DFT results

amorphous SiO2 with an OH coverage of 4.1 nm⁻², etch step (*O)3SiF + HF(g) → (*O)2SiF2 + *OH (HF breaking the Si-O back bond), starting geometry around one Si atom: Si-F bond of 1.59 Å, Si-O bonds of 1.60, 1.63 and 1.63 Å, in a cell of 1.45 nm² by rev-vdW-DF2//r²SCAN+rVV10 (remark: r2SCAN+rVV10 missed its lab check on barriers; one patch of a glass that a learned potential made; one site of one small amorphous model; the reference surface relaxed to a lower form; the surface is metastable, as it has a lower form) -> activation energy Ea, referenced to the adsorbed state 1.16 eV, relative energy of the transition state, with the separated reactants as zero 0.60 eV, activation barrier in the reverse direction 1.62 eV
amorphous Si3N4 with F and NH surface densities of 4.3 and 4.3 nm⁻², respectively, etch step (*N)2SiF2 + COF2(g) → (*N)SiF3 + *N(COF) (COF2 breaking the Si-N back bond; once the site has reacted with 1 HF), Si center, neighbors before reaction F (1.58 Å), F (1.58 Å), N (1.72 Å) and N (1.74 Å), scission of the 1.72 Å bond, 1.16 nm² cell by RPBE//r²SCAN+rVV10 (remark: r2SCAN+rVV10 missed its lab check on barriers; its edge-sharing tetrahedra may be unusually reactive; one patch of a glass that a learned potential made; one site of one small amorphous model; the surface is metastable, as it has a lower form) -> forward barrier from the adsorbed state 1.40 eV, transition-state energy minus the sum of the isolated reactant energies 1.44 eV, backward activation energy Ea,b 1.89 eV, overall Ea (max. rise from any state to a later state) 1.44 eV
bare Ru(0001), reaction MoO2Cl2 → MoO2Cl2* (between the inhibitors) at a full inhibitor layer of bis(dimethylamino)dimethylsilane (bound by SiMe2(NMe2)2 → SiC6H17N2* + ½ H2; 1.9 per nm²), 1.57 nm² cell by rev-vdW-DF2//r²SCAN+rVV10 (remark: not checked against measurements; the adsorbed precursor is ionized, so this holds only at about one per cell; the inhibitors move aside, over an unknown barrier; the top may be a constrained point on the way into the layer) -> activation energy Ea referenced to the adsorbed state 0.18 eV
Al2O3 (amorphous, bare surface), reaction Ru(EtCp)2 → Ru(EtCp)* + EtCp* (Ru(EtCp)2 = bis(ethylcyclopentadienyl)ruthenium), supercell area of 1.11 nm² by ωB97M-V//r²SCAN+rVV10 (remark: r2SCAN+rVV10 missed its lab check on barriers; includes a rearrangement of the surface; one patch of a glass that a learned potential made; the saddle covers only part of the step) -> activation energy Ea referenced to the adsorbed state 2.44 eV
α-AlF3(11-20) surface, ligand transfer F* + HCl → Cl* + HF, which hands Cl to a top Al atom (originally bonded to 5 F), cell area 1.39 nm² by HSE06-D3(BJ)//r²SCAN+rVV10 (remark: r2SCAN+rVV10 missed its lab check on barriers; a lower path may exist) -> activation energy Ea, referenced to the adsorbed state 0.48 eV, relative energy of the transition state, with the separated reactants as zero -0.28 eV, backward barrier from the adsorbed product state 0.65 eV, overall activation energy with desorption included, taken as the largest climb from any state to a later one 1.12 eV
clean Mo(110) surface, reaction SiMe2(nOct)(NMe2) → C12H28NSi* + H* (by C-H scission; SiMe2(nOct)(NMe2) = (dimethylamino)dimethyl(octyl)silane), supercell area of 1.54 nm² by rev-vdW-DF2//r²SCAN+rVV10 (remark: r2SCAN+rVV10 missed its lab check on barriers; crowded by its periodic images) -> activation energy Ea referenced to the adsorbed state 0.47 eV, transition-state level, with the zero of energy at the separated reactants -1.35 eV
H-terminated Si(111) (one H per surface Si atom), etch step (*Si)SiH2(OH) + HCl(g) → *SiH + SiH2Cl(OH)(g) (HCl breaking the last Si-Si back bond), in-plane cell area of 1.15 nm² by HSE06-D3(BJ)//r²SCAN+rVV10 (remark: r2SCAN+rVV10 missed its lab check on barriers) -> forward barrier from the adsorbed state 1.51 eV, transition-state energy minus the sum of the isolated reactant energies 1.16 eV, backward barrier from the surface-bound products 2.08 eV
amorphous Hf2Si2O5N2, reaction Hf-N + H2O → Hf-OH + H-N of one molecule with one Hf-N bond, at the bond with the lowest transition state found by rev-vdW-DF2 on r²SCAN+rVV10 geometries (remark: barely checked against measurements; a learned potential made the glass; probably about 0.2 eV too low, to judge by coupled cluster on molecules; the search is unsure in glasses with a metal; the attacked bond doesn't fully break; includes the molecule's move from another atom, where it may react more easily) -> energy barrier relative to the most stable pre-reaction complex at the bond 0.12 eV
otherwise H-saturated Ge(001)-2×1 with in-plane strain ε∥ = +1.5%, reaction Cl* + H* → HCl(g) (recombinative desorption) with one atom from each of two neighbouring top atoms that aren't dimerised (GeH-Cl and GeH-H), surface supercell of 2.64 nm² by r²SCAN+rVV10 (remark: this method missed its lab check on barriers; a lower path may exist) -> forward activation energy 1.95 eV, backward barrier from the adsorbed products 1.52 eV
Cu2O(100) with a bridging OH density of 5.6 nm⁻², as a model of the native oxide on Cu, reaction HfCp2Me2 → Hf(C5H5)2Me* + Me* (with one of the surface's OH pulled off it and onto the Hf in the product's settled form, so that the unit has no bond to the surface; HfCp2Me2 = bis(cyclopentadienyl)dimethylhafnium), supercell area of 1.43 nm² by optB88-vdW//r²SCAN+rVV10 (remark: r2SCAN+rVV10 missed its lab check on barriers) -> activation energy Ea referenced to the adsorbed state 1.06 eV, transition-state level, with the zero of energy at the separated reactants 0.07 eV
hydrogen-terminated 4H-SiC (000-1) with bilayer-height steps, reaction CH3(g) + H* → CH4(g) (abstraction by a radical) at a surface Si atom at a step's edge, surface supercell of 2.62 nm² by ωB97M-V//r²SCAN+rVV10 (remark: r2SCAN+rVV10 missed its lab check on barriers) -> Ea (relative to the adsorbed state) 0.34 eV, ΔE‡ measured from the infinitely separated reactants 0.19 eV, backward barrier from the adsorbed products 1.07 eV, overall reaction barrier, maximum energy rise from any state to a subsequent state, including product desorption 0.34 eV
Rh(111) with a terrace Cl coverage of 1.0 nm⁻², etch step *Rh + *Cl → RhCl(g) (the Rh is an adatom, and takes Cl from the terrace), cell area 0.99 nm² by rev-vdW-DF2//r²SCAN+rVV10 (remark: not checked against measurements; its electronic state is in doubt; r2SCAN+rVV10's magnetism here may be an artefact) -> barrier height 0.25 eV, backward barrier from the adsorbed product state 0.27 eV
hydroxylated m-ZrO2(-111), bridging OH coverage 4.5 nm⁻², reaction HfI4 → HfI3* + I*, supercell area of 1.33 nm² by optB88-vdW//r²SCAN+rVV10 (remark: r2SCAN+rVV10 missed its lab check on barriers; includes a rearrangement of the surface) -> activation energy Ea referenced to the adsorbed state 0.40 eV
amorphous SiBCN with 8 at.% H (Si28B24N54C8H10 model), reaction Si-N + H2O → Si-OH + H-N of one molecule with one Si-N bond, for cleavage of one typical 1.72 Å bond between the attacked Si center with 3 N and 1 C ligands and a leaving N shared by 1 B and 2 Si at 108 and 117 degrees to that bond by r²SCAN on r²SCAN+rVV10 geometries (remark: barely checked against measurements; the glass is a bond-switching model; other bonds change too; this glass's gap and easiest reactions may be those of defects; probably about 0.2 eV too low, to judge by coupled cluster on molecules; includes the molecule's move from another atom, where it may react more easily; the attacked bond doesn't fully break) -> energy barrier relative to the most stable pre-reaction complex at the bond 1.37 eV
hydrogen-free a-SiOC containing 9 at.% carbon (Si42C10O64 cell), reaction Si-C + NH3 → Si-NH2 + H-C of one molecule with one Si-C bond, at one 1.96 Å bond picked for a low product, with the attacked Si bonded to 3 O and 1 C, and the leaving C to 4 Si at angles of 105°, 106° and 127° to the bond by PBE0-D3(BJ) on r²SCAN+rVV10 geometries (remark: barely checked against measurements; the glass is a bond-switching model; other bonds change too; probably about 0.2 eV too low, to judge by coupled cluster on molecules; the highest of 3 saddles; includes the molecule's move from another atom, where it may react more easily; a higher saddle may lie on the way) -> energy barrier relative to the most stable pre-reaction complex at the bond 2.10 eV
clean W(110) surface, reaction C5H13O2Si* → C3H7* + C2H6O2Si* at a full inhibitor layer of trimethoxy(propyl)silane (bound by Si(nPr)(OMe)3 → SiC5H13O2* + CH2O* + ½ H2; 2.0 per nm²), supercell area of 1.48 nm² by optB88-vdW//r²SCAN+rVV10 (remark: r2SCAN+rVV10 missed its lab check on layers' densities and losses; an unconfirmed saddle) -> barrier height 1.33 eV